Computed values

Mg and Zr co-doped wurtzite Al$_{0.75}$Sc$_{0.25}$N (8.33% and 8.33% of cation sites, respectively), fully relaxed Al$_{28}$Sc$_{12}$Zr$_4$Mg$_4$N$_{48}$ supercell, one special quasi-random structure
functional: PBEsol
remark: the same calculation in r2SCAN+rVV10 missed its lab check
optical permittivity perpendicular to c: 5.59
optical permittivity along c: 5.96

the reaction 3/2 MoSi2(s) + MoO2Br2(g) → 1/2 Mo5Si3(s) + SiO2(s) + 1/2 SiBr4(g)
functional: rev-vdW-DF2
remark: this method missed its lab check, putting depositions too far uphill
electronic reaction energy: -4.03 eV
reaction free energy with each gas at 1 bar (200 °C): -3.36 eV
reaction free energy with each gas at 1 bar (300 °C): -3.23 eV
reaction free energy with each gas at 1 bar (400 °C): -3.11 eV

dissociative attachment of a free electron to RhF(CO)$_3$ (gas phase, products Rh(CO)$_3$⁻ and F)
functional: r2SCAN-D4//ωB97X-D3(BJ)
remark: not checked against measurements
thermochemical threshold energy at 0 K: 1.79 eV

Gd-substituted wurtzite Al$_{0.83}$Sc$_{0.17}$N (12.5% cation-site substitution), zero stress, single Al$_{34}$Sc$_8$Gd$_6$N$_{48}$ SQS, homogeneous polarization switching via the nonpolar h-BN-like phase
functional: PBEsol
remark: the same calculation in r2SCAN+rVV10 missed its lab check; real films switch at far lower fields
intrinsic coercive field from the path's steepest slope (forward): 15.3 MV/cm
intrinsic coercive field from the path's steepest slope (backward): 17.3 MV/cm

P21/c-phase Hf$_{0.5}$Zr$_{0.5}$O$_2$ doped with scandium (6.25% of cations), with oxygen vacancies on 1.56% of oxygen sites for charge compensation and on another 1.56% without compensation, fully relaxed Hf$_{15}$Zr$_{15}$Sc$_2$O$_{62}$ supercell, one special quasi-random structure
functional: r2SCAN
remark: not checked against measurements
mean static permittivity (at fixed strain): 18.6
mean optical permittivity: 4.82
lowest principal static permittivity (at fixed strain): 15.8
middle principal static permittivity (at fixed strain): 19.3
highest principal static permittivity (at fixed strain): 20.8

H_ad on free-standing ML 2H-WS$_2$
functional: r2SCAN+rVV10
remark: not checked against measurements
binding energy of the free neutral atom to the sheet (positive if bound): 0.46 eV

He–Sr pair (neutral atoms, isolated), head-on impact, CM-frame energies, lowest electronic state obtained
functional: scalar-relativistic CCSD(T)
remark: not checked against measurements
distance of closest approach (at 1000 eV): 0.2491 Å
distance of closest approach (at 3000 eV): 0.1414 Å

monoclinic HfO2 (P21/c), Mn on Hf's site, net spin 4 μB at charge +1 and 3 μB at charge 0
functional: r2SCAN
remark: the spin is unsure; one charge would lose its carrier to a band
mass-weighted displacement ΔQ between the charge states (+1/0): 2.26 amu^½ Å
largest displacement of an atom between the charge states (+1/0): 0.13 Å

Mo native oxide, modeled as a-MoO$_3$ with 4.1 OH/nm², reaction Ru(EtCp)(NC4H4) → C11H12NRu* + H* (by C-H scission; Ru(EtCp)(NC4H4) = (ethylcyclopentadienyl)(pyrrolyl)ruthenium), 1.46 nm² surface unit cell, gas-phase pressure of 10 Pa
functional: transition-state theory on r2SCAN+rVV10
remark: this method missed its lab check on sticking probabilities; an upper limit; from a constrained structure, not a true saddle; its electronic state is in doubt; one patch of a glass that a learned potential made; with estimated vibrations
log10 of the prefactor of the reaction from the adsorbed state in s⁻¹ (250 °C): 12.6
log10 of the rate constant of the reaction from the adsorbed state in s⁻¹ (250 °C): -14.8

CH3CH2CH3 adsorbed on N/Ti-terminated TiN(100)
functional: RPBE//rev-vdW-DF2
remark: the same calculation in rev-vdW-DF2 missed its lab check
adsorption energy (negative if bound): 0.23 eV
formation energy (against CH4(g) and H2(g)): 1.83 eV

Pt2Si (I4/mmm), Si on Pt's site paired with one Pt vacancy
functional: r2SCAN
remark: not checked against measurements; a lower path may exist
migration volume (along c): 5.0 Å³
Vineyard attempt frequency (along c): 2.0 THz
magnitude of the saddle's imaginary frequency (along c): 1.8 THz

cubic platinum dialuminide (PtAl$_2$) (Fm$\bar{3}$m, No. 225), (331) slab, outer planes as cut: Al/Al/Pt/Al at depths of 0.0/0.7/1.0/1.4 Å
functional: r2SCAN+rVV10//rev-vdW-DF2
remark: not checked against measurements; the surface reconstructs far from this termination
surface energy (at mid-range chemical potentials): 1.54 J/m2

Cl substituting for Sc at the Σ11 (113)[1-10] symmetric tilt grain boundary in L12 Al3Sc, substituting on the most compressed Sc site, one solute atom per 1.11 nm²
functional: r2SCAN
remark: not checked against measurements
segregation energy from a substitutional site in bulk Al3Sc (negative if bound): 0.42 eV

Σ5 (210)[001] symmetric tilt coincidence-site-lattice boundary in CsCl-type RuAl with P occupying the Ru site, 1 solute atom per 1.19 nm²
functional: PBEsol
remark: not checked against measurements
segregation energy from a substitutional site in bulk RuAl (negative if bound) (most stable site): -2.71 eV

the reaction Ru(OH)* → RuO* + H* on Ru/Si-terminated CsCl-type RuSi(110)
functional: RPBE//rev-vdW-DF2
activation barrier from the adsorbed reactant: 1.68 eV

reactant-side complex (gas-phase oxidative addition, Co(CO)$_3$ + HCl → CoHCl(CO)$_3$), spin doublet
functional: PW6B95-D3(BJ)//ωB97X-D3(BJ)
remark: not checked against measurements
enthalpy at 298 K relative to the separated reactants: -8.3 kJ/mol

non-crystalline Al$_2$O$_3$ with 7.2 surface OH groups per square nanometer, reaction O-H* + Mo(MeCp)(CO)2(NO) → O-Mo(CO)2(NO)* + MeCpH (Mo(MeCp)(CO)2(NO) = dicarbonyl(methylcyclopentadienyl)(nitrosyl)molybdenum) at a full inhibitor layer of (dimethylamino)trimethylsilane (bound by SiMe3(NMe2) + H* → SiC3H9* + C2H7N; 2.7 per nm²), less one molecule per cell,, 1.11 nm² surface unit cell, gas-phase pressure of 10 Pa
functional: transition-state theory on HSE06-D3(BJ)//r2SCAN+rVV10
remark: not checked against measurements; an unconfirmed saddle; one patch of a glass that a learned potential made; the slab has a lower form; with estimated vibrations
log10 of the rate constant of the reaction from the adsorbed state in s⁻¹ (250 °C): -2.0

a-In–Ga–Zn–O with cation ratio In:Ga:Zn = 2:3:1, O atom (bonded to 2 Ga and 2 Zn; 3.15 Å from the defect) at an O vacancy (charge +2; the missing O was bonded to 1 In and 2 Ga; nearest metals Ga at 2.2 Å, In at 2.3 Å, Ga at 2.4 Å, Ga at 3.4 Å and Zn at 3.5 Å)
functional: r2SCAN
remark: not checked against measurements; a learned potential made the glass; without the cell's charged background, about 0.2 eV higher per unit of positive charge; with the core hole its sign may differ
initial-state O 1s binding-energy shift (relative to its element's mean in the defect-free film): 0.40 eV
initial-state O 1s binding-energy shift (relative to the same atom without the defect): 0.31 eV

CH$_3$N(CH$_3$)NH on the Hf/N-terminated (100) surface of HfN
functional: rev-vdW-DF2
remark: this method missed its lab check; the program warned about an electronic state
formation energy (against CH4(g), NH3(g) and H2(g)): 1.49 eV

a single Ir adatom on bare TaC(100)
functional: rev-vdW-DF2
remark: the same calculation in r2SCAN+rVV10 missed its lab check on metal adatoms
adsorption energy from the free atom (negative if bound): -6.026 eV

2H-WSe2 (P63/mmc), interstitial Ti
functional: DD-RSH-CAM
remark: a lower state may be missing; a less sure level; may be too deep; less sure for a partly filled d or f shell; a charge may not be stable; this method missed its lab check
transition level above valence band (+1/0): 1.36 eV
transition level below conduction band (+1/0): 0.15 eV

low-density amorphous InGaZnO$_4$ (4.75 g/cm³), O atom (bonded to 3 In and 1 Zn; 3.13 Å from the defect) at an O vacancy (charge +2; the missing O was bonded to 2 In and 2 Zn; nearest metals Zn at 1.9 Å, Zn at 2.3 Å, In at 2.3 Å, In at 3.0 Å and Zn at 3.3 Å)
functional: r2SCAN
remark: such values missed their lab check; a learned potential made the glass; the structure isn't a minimum in HSE06; includes a lasting rearrangement of the glass
quadrupole coupling C_Q of ¹⁷O: -3.46 MHz
field-gradient asymmetry η: 0.12

organosilicate glass (SiCOH) with 25% of the bridging O atoms replaced by CH$_2$ (Si$_{32}$C$_{16}$O$_{48}$H$_{32}$ supercell), one NH3 molecule, one simulation cell's bottleneck, Si8C3O5 ring, centered 2.3 Å from the closest atom of the pristine glass, closest contact H···H = 1.88 Å
functional: transition-state theory on r2SCAN+rVV10
remark: not checked against measurements; the glass is a bond-switching model; may hold only below about 10^4 Pa; uncertain by an order of magnitude or more; a real film may be far more permeable
log10 of the permeability in mol/(m s Pa) (that cell's, dilute gas, 25 °C): -18.5

non-crystalline TiO$_2$ with 4.1 surface OH groups per square nanometer, reaction [C4H9S]* + Ru(tmm)(CO)3 → [C4H9S]Ru(tmm)(CO)2* + CO (Ru(tmm)(CO)3 = tricarbonyl(trimethylenemethane)ruthenium) at a full inhibitor layer of butanethiol (bound by BuSH + OH* → C4H9S* + H2O; 2.7 per nm²), less one molecule per cell,, surface cell area 1.46 nm²
functional: rev-vdW-DF2//r2SCAN+rVV10
remark: not checked against measurements; from a constrained structure, not a true saddle; one patch of a glass that a learned potential made
transition-state energy (relative to the separated reactants): 0.42 eV
activation barrier (from the adsorbed state): 0.96 eV

non-crystalline SiO$_2$ carrying 4.1 OH per nm² of surface, C atom (in a molecule with no bond to the surface; bonded to H, 2 C and Hf; one of 5 alike) of intact adsorbed HfCp(NMe2)3, adsorption density 0.69 nm⁻²
functional: HSE06 ΔSCF on r2SCAN+rVV10 geometries
remark: its lab check passed, but had no case like this; one small patch, and a learned potential made the glass; the surface is metastable, as it has a lower form; at best metastable, as a reacted form is lower
core-level C 1s binding energy (from the vacuum level of the adsorbate-free surface, calibrated to one measured line): 290.69 eV

pristine W(110), surface W atom (bonded to 10 W, and to Br of the adsorbate; level with the adsorbate-free surface's top heavy atom; one of 6 alike) beside intact adsorbed HfBr4, adsorption density 0.88 nm⁻²
functional: RPBE ΔSCF on r2SCAN+rVV10 geometries
remark: its lab check passed, but had no case like this; at best metastable, as a reacted form is lower
core-level W 4f7/2 binding energy (from the Fermi level, calibrated to one measured line): 31.26 eV
core-level W 4f7/2 binding-energy shift (relative to the substrate's own line): -0.13 eV

the gas-phase dissociative electron attachment e⁻ + GaMeI2 → GaMeI⁻ + I
functional: B2GP-PLYP-D3(BJ)//ωB97X-D3(BJ)
remark: not checked against measurements
thermochemical threshold energy at 0 K: 1.09 eV

the reaction SiBr3Cl* → SiBr2Cl* + Br* on Si-terminated C54-TiSi2(111)
functional: harmonic transition-state theory on RPBE//rev-vdW-DF2
log10 of the backward rate constant in s⁻¹ (300 °C, per site at unit coverages): 1.9
log10 of the reaction probability per collision from the gas (300 °C): -12.4

wurtzite gallium nitride, diffusion of interstitial Ni, path: the lowest for long-range travel within one plane, charge +2
functional: HSE06
remark: a rival form or path lies close; not checked against measurements
migration volume (positive if pressure raises the barrier): 7.7 Å³

Sc at the Σ11 (113)[1$\bar{1}$0] STGB in fcc Ir, occupying Ir lattice sites, 8.16 solutes per nm²
functional: r2SCAN + Landauer transport
remark: this method missed its lab check on pure metals' clean boundaries; may not be converged
specific resistance added to the clean boundary's: 1.02 fΩ m²
specific resistance: 1.31 fΩ m²
mean electron reflection probability: 72.7 %
Landauer conductance per area: 0.5557 ×10¹⁵ S/m²

Si$_2$H$_6$/AlN(10$\bar{1}$0), clean surface, coverage 1.08 per nm², reacted: split into Si2H4 (on N) and 2 × H (on Al), 2 Si-H bonds opened
functional: rev-vdW-DF2//r2SCAN+rVV10
remark: not checked against measurements; other products may be lower
reactive adsorption energy from the gas (negative if exothermic): -4.12 eV

the gas-phase dissociative ionization e⁻ + GeCl4(py) → GeCl3(py) + Cl⁺ + 2 e⁻, py: pyridine
functional: B2GP-PLYP-D3(BJ)//ωB97X-D3(BJ)
remark: not checked against measurements
thermochemical threshold energy at 0 K: 16.18 eV